Calculated properties

LDA (VWN) gives InGeTe2 (R-3m, no. 166) (uniaxial strain ∥ [1-100]: +0.5%) a DOS near E_F (about ±0.2 eV) of 0.442 states/eV per atom and a mean Fermi speed of 7.170 10⁵ m/s. HSE06 gives TiBaAs2 (P63/mmc, no. 194) (+3.6% biaxial strain in (0001), no Poisson relaxation) a DOS near E_F (about ±0.2 eV) of 0.159 states/eV per atom, an E(ε) − E(0) of 26.27 meV atom⁻¹ and a mean in-plane stress (negative in compression) of 4.433 GPa. HSE06 gives Al3Fe4 (I4/mmm, no. 139) (uniaxial strain ∥ [001]: +4.5%) a DOS near E_F (about ±0.2 eV) of 0.269 states/eV per atom, a spin polarization ratio near the Fermi energy of -18.96 %, a maximum site-projected spin moment of 3.035 μ_B, an E(ε) − E(0) of 9.175 meV atom⁻¹ and a σ_uniaxial (tensile > 0) of 4.447 GPa. SCAN gives MoTiNb2 (F-43m, no. 216) (with the lattice vectors of Nb2WMo) a DOS near E_F (about ±0.2 eV) of 1.443 states/eV per atom and a mean Fermi speed of 4.569 10⁵ m/s. HSE12s+SOC predicts that AlRu (I41/amd, no. 141) (with the lattice vectors of RuPt) has a DOS near E_F (about ±0.2 eV) of 0.835 states/eV per atom and a mean Fermi speed of 3.300 10⁵ m/s. revTPSS gives MoNi (Pmma) a DOS near E_F (about ±0.2 eV) of 0.870 states/eV per atom and a mean Fermi speed of 3.460 10⁵ m/s. optPBE-vdW gives Ge4C (R3m, no. 160) (+3% equibiaxial strain in (0001)) a DOS near E_F (about ±0.2 eV) of 0.107 states/eV per atom. HSE06 predicts that SnAg5 (R32, no. 155) (remark: doubtful: the k-mesh, or the interpolation on it, may be too coarse) has a DOS near E_F (about ±0.2 eV) of 0.246 states/eV per atom. PBEsol gives Hf2YN3 (P-3m1, no. 164) (uniaxial strain ∥ [0001]: -1%) a DOS near E_F (about ±0.2 eV) of 0.245 states/eV per atom, an E(ε) − E(0) of 1.410 meV atom⁻¹ and a σ_uniaxial (tensile > 0) of -3.759 GPa. LDA gives Ga2CuRh (I-4m2, no. 119) (with the lattice vectors of CoCuGa2) a DOS near E_F (about ±0.2 eV) of 0.220 states/eV per atom and a mean Fermi speed of 8.450 10⁵ m/s. HISS predicts that RhTi2 (I4/mmm, no. 139) (remark: doubtful: the average over energy may be far from the value at the Fermi level itself, and can even change the other way) has a DOS near E_F (about ±0.2 eV) of 0.320 states/eV per atom. LDA predicts that SnCdSr (P63mc, no. 186) has a DOS near E_F (about ±0.2 eV) of 0.107 states/eV per atom. r2SCAN+SOC predicts that PtIn2 (Fm-3m) (+1.5% uniaxial strain along [110]) has a DOS near E_F (about ±0.2 eV) of 0.371 states/eV per atom, a mean Fermi speed of 11.29 10⁵ m/s, an E(ε) − E(0) of 1.385 meV atom⁻¹ and a σ_uniaxial (tensile > 0) of 1.371 GPa. r2SCAN+rVV10 predicts that Ga2Se2Te (R-3m, no. 166) has a DOS near E_F (about ±0.2 eV) of 0.256 states/eV per atom. r²SCAN predicts that PdZrGe2 (P4/nmm, no. 129) (with the lattice vectors of ZrAuGe2) (remark: doubtful) has a DOS near E_F (about ±0.2 eV) of 0.591 states/eV per atom. r²SCAN predicts that D022 TaPd3 (I4/mmm) (+2.4% uniaxial strain along [100]) has a DOS near E_F (about ±0.2 eV) of 0.347 states/eV per atom, a mean Fermi speed of 5.509 10⁵ m/s, an E(ε) − E(0) of 4.261 meV atom⁻¹ and a σ_uniaxial (tensile > 0) of 3.725 GPa. LDA predicts that CuGeSbTe (R3m, no. 160) has a DOS near E_F (about ±0.2 eV) of 0.212 states/eV per atom and a mean Fermi speed of 5.047 10⁵ m/s. PBEsol gives AlTiC (P4/nmm, no. 129) a DOS near E_F (about ±0.2 eV) of 0.499 states/eV per atom, an isotropic shear modulus μ (Hill approximation) of 35.94 GPa, a Young's modulus (Voigt–Reuss–Hill average) of 100.2 GPa, a stiffness matrix element C11 of 301.6 GPa, a stiffness matrix element C12 of 105.4 GPa and a stiffness matrix element C13 of 114.0 GPa. r²SCAN predicts that Ga2PdNiTi2 (P-6m2, no. 187) (pressure: 12 GPa) has a DOS near E_F (about ±0.2 eV) of 0.596 states/eV per atom. WC gives FeTi2H2 (I4/mmm, no. 139) a DOS near E_F (about ±0.2 eV) of 0.284 states/eV per atom. PBEsol predicts that AgAuTi4 (P4/mmm, no. 123) has a DOS near E_F (about ±0.2 eV) of 0.592 states/eV per atom, an isotropic shear modulus μ (Hill approximation) of 52.26 GPa, a Young's modulus (Voigt–Reuss–Hill average) of 139.0 GPa, a stiffness matrix element C11 of 211.4 GPa, a stiffness matrix element C12 of 65.49 GPa and a stiffness matrix element C13 of 127.2 GPa. r²SCAN gives CuTiHf (I4mm, no. 107) a DOS near E_F (about ±0.2 eV) of 0.513 states/eV per atom, a mean Fermi speed of 3.380 10⁵ m/s, a ħω_p (directional average) of 3.276 eV, a Drude ħω_p (ab-plane component) of 3.556 eV, a c-axis unscreened plasma energy of 2.628 eV and a ρ × λ (directional average) of 18.74 10⁻¹⁶ Ω m². LDA predicts that Ru2WV3 (P4/mmm, no. 123) has a DOS near E_F (about ±0.2 eV) of 0.957 states/eV per atom. MS-PBEl gives SrCaIr2Si2 (P4mm) a DOS near E_F (about ±0.2 eV) of 0.495 states/eV per atom. OFR2 gives PdRhTi4 (P4/mmm, no. 123) (-2% equibiaxial strain in (001)) a DOS near E_F (about ±0.2 eV) of 0.623 states/eV per atom, an E(ε) − E(0) of 6.847 meV atom⁻¹ and a mean in-plane stress (negative in compression) of -2.982 GPa. HSE06 gives RuV3 (Cmcm, no. 63) a DOS near E_F (about ±0.2 eV) of 0.345 states/eV per atom. vdW-DF2 predicts that CoIrCaSi2 (I-4m2, no. 119) has a DOS near E_F (about ±0.2 eV) of 0.383 states/eV per atom, an isotropic shear modulus μ (Hill approximation) of 68.57 GPa, a Young's modulus (Voigt–Reuss–Hill average) of 169.5 GPa, a stiffness matrix element C11 of 203.1 GPa, a stiffness matrix element C12 of 76.21 GPa and a stiffness matrix element C13 of 59.99 GPa. r2SCAN+D4 predicts that AlGa3N3Sb (Cm, no. 8) has a DOS near E_F (about ±0.2 eV) of 0.026 states/eV per atom. r2SCAN+rVV10 predicts that Ru5Ta (Cmmm, no. 65) has a DOS near E_F (about ±0.2 eV) of 0.931 states/eV per atom. optPBE-vdW predicts that CuMo2B2 (Immm, no. 71) has a DOS near E_F (about ±0.2 eV) of 0.384 states/eV per atom. r2SCAN+D3(BJ) predicts that Ru7Ta (P-6m2, no. 187) has a DOS near E_F (about ±0.2 eV) of 0.826 states/eV per atom. HSE06 gives Pb2Ge3C (Cm, no. 8) (pressure: 2 GPa) a DOS near E_F (about ±0.2 eV) of 0.069 states/eV per atom.